DFT results

(11-20) rhombohedral NiAg2Al5 surface in R3m, #160, thickness t = 5.7 Å by PBEsol (remark: doubtful: the cells may differ in a second way, such as a distortion that only some of them made, so their differences needn't come from the stated change) => surface energy 1.14 J/m²
(110) cubic Au2Al surface in Fm-3m, #225, thickness t = 17.0 Å by LDA (remark: doubtful: it includes the strain energy of another functional's geometry) => surface energy 1.12 J/m²
(110) tetragonal VCo4Al5 surface in P4/mmm, #123, thickness t = 4.0 Å by HSE06 (remark: doubtful: it includes the strain energy of another functional's geometry) => surface energy 2.42 J/m²
orthorhombic yttrium sulfide (Y2S3) in Pnma, #62, (010)-oriented surface, thickness t = 3.8 Å by PBEsol => surface energy 0.56 J/m²
(10-11) trigonal SrMg2As2 surface in P-3m1, #164, thickness t = 13.5 Å by LDA (remark: doubtful: it includes the strain energy of another functional's geometry) => surface energy 0.68 J/m²
(110) tetragonal MgSc2Hf surface in P4/mmm, #123, thickness t = 11.3 Å by rev-vdW-DF2 (remark: doubtful: it includes the strain energy of another functional's geometry) => surface energy 1.36 J/m²
(010) triclinic Ti2TaNb3 surface in P-1, #2, thickness t = 16.0 Å by PET-OMAD-S (machine-learned potential) => surface energy 2.16 J/m²
(11-20) trigonal LaYCu2O4 surface in P-3m1, #164, thickness t = 3.7 Å by HSE06 => surface energy 0.63 J/m²